Calculations on one impact of a neutral 25 eV Ne atom on substrate-free single-layer h-BN (θ = 0°, impact point 0.1 Å from the uppermost B atom, impact parameter 0.10 Å to a top-level B and 1.38 Å to a top-level N, T_s = 0 K, depth positive below the highest host atom, negative above) with r²SCAN molecular dynamics (remark: one trajectory, not a mean) yield a depth of the impinging particle after 49.7 fs of simulation time of -1.72 Å. Calculations on one impact of a neutral 25 eV Cl atom on a-SiO2 with 1.4 free OH/nm² (at normal incidence, lateral offsets 0.34 Å from O (0.6 Å down from the top) and 1.46 Å from Si (1.2 Å down from the top), surface at 0 K, at F_max on the projectile) with r²SCAN molecular dynamics (remark: the slab is thin for this impact; one trajectory, not a mean; a learned potential made the glass) yield a height of the topmost host atom minus that of the projectile of -0.34 Å. With r²SCAN molecular dynamics, we obtain for one impact of a neutral 35 eV Ar atom on reorganized amorphous Si3N4 network with fluorine and NH present (polar angle 0°, aim offset 0.1 Å from the middle of the largest open gap between the top atoms, incoming line 0.24 Å from H (1.7 Å below top) and 0.37 Å from N (2.5 Å below top), 0 K substrate, at the moment the projectile feels the largest force) (remark: the slab is thin for this impact; one trajectory, not a mean; a learned potential made the glass) a height of the topmost host atom minus that of the projectile of 1.25 Å. With r²SCAN molecular dynamics, we obtain for one impact of a neutral 25 eV Ne atom on p(2×2)-reconstructed clean Si(100) with buckled dimers (incident perpendicular to a 0 K slab, targeted 0.1 Å from the uppermost Si atom, undeflected path passing 0.10 Å from a top Si atom and 1.82 Å from one 1.4 Å below the top, at the instant of peak force on the projectile) (remark: the slab is thin for this impact; one trajectory, not a mean) a height of the topmost host atom minus that of the projectile of -0.98 Å.